Simulation summary

compound & space group & case & functional & result & lab value \\
\hline
SrCaO4 & C2 & - & HSE & calculated smallest direct gap 5.634 eV & - \\
LiTlZrF6 & P312 & +1.5% biaxial strain parallel to (0001) & HSE & calculated smallest direct gap 6.934 eV & - \\
c-Zr3N4 & I-43d & +1% biaxial strain in the (110) plane, other dimensions held & DD-RSH-CAM & calculated smallest direct gap 1.537 eV & unstrained Zr3N4 (cubic (c-Zr3N4), I-43d): band gap = 1.6 eV \\
wurtzite magnesium telluride & - & +1.5% biaxial strain parallel to (0001) & HSE & calculated smallest direct gap 3.121 eV; elastic strain energy 2.988 meV per atom; half-trace of the in-plane stress tensor (compression negative) 0.953 GPa & unstrained MgTe (β, wurtzite, P63mc): band gap = 3.49 eV (direct) \\
RbAgSe & P4/nmm & - & TASK & calculated smallest direct gap 2.105 eV & - \\
Rb2HSeI & P21/m & - & HSE & calculated smallest direct gap 4.014 eV & - \\
ilmenite CdSnO3 & R-3 & -2.4% biaxial strain in the (10-10) plane & GGA-PBEsol & calculated smallest direct gap 1.218 eV & unstrained CdSnO3 (ilmenite, R-3): band gap = 3.07 eV \\
Li2BiIO6 & Fm-3m & - & PBEsol+D3(BJ) & calculated smallest direct gap 2.001 eV & - \\
thortveitite (Sc2Si2O7) & C2/m & - & DD-RSH-CAM & calculated smallest direct gap 8.955 eV & - \\
InGaAl2P4 & Cm & - & GGA-PBEsol & calculated smallest direct gap 1.613 eV & - \\
Ga2O3 & R3m & - & LDA & calculated smallest direct gap 2.280 eV & Ga2O3 (β, C2/m): smallest direct gap = 4.9 eV (ARPES) \\
tetragonal PbTiO3 & P4mm & +3.6% shear strain between [100] and [001] & AK13 & calculated smallest direct gap 2.983 eV & - \\
InGaSTe & P-3m1 & -1.5% biaxial strain parallel to (0001) & HSEsol & calculated smallest direct gap 0.339 eV & - \\
LiCa2PSe & P4/mmm & -4.5% biaxial strain parallel to (001) & HSE & calculated smallest direct gap 2.078 eV & - \\
MgGa2Se2Te2 & C2 & - & r²SCANh & calculated smallest direct gap 2.531 eV & - \\
lead diselenide & Pa-3 & +1.2% biaxial strain parallel to (111) & GLLB-SC & calculated smallest direct gap 1.220 eV & - \\
KBa2ReO6 & Fm-3m & - & DSH & calculated smallest direct gap 4.218 eV & - \\
Sc2S2BrI & Pmm2 & - & r²SCAN0 & calculated smallest direct gap 3.741 eV & - \\
Mg3ZnO4 & C2/m & -0.75% biaxial strain parallel to (100) & OFR2 & calculated smallest direct gap 3.892 eV & - \\
beryllia & Pm-3n & - & LDA & calculated smallest direct gap 5.219 eV & BeO (P63mc): band gap = 10.5 eV \\
ZrGeO4 & I41/a & +0.75% biaxial strain in the (001) plane & DSH & calculated smallest direct gap 7.066 eV & - \\
Mg5CdO6 & P-6m2 & lattice parameters set to Mg5ZnO6 values & HSE & calculated smallest direct gap 3.389 eV; optical transition energy (median) 12.56 eV & - \\
brownmillerite-type Sr2In2O5 & - & -2.4% biaxial strain parallel to (100) & DD-PBE0 & calculated smallest direct gap 2.992 eV & - \\
SrPbHf2O6 & Imm2 & on the lattice of BaPbHf2O6 & HSE & calculated smallest direct gap 5.152 eV & - \\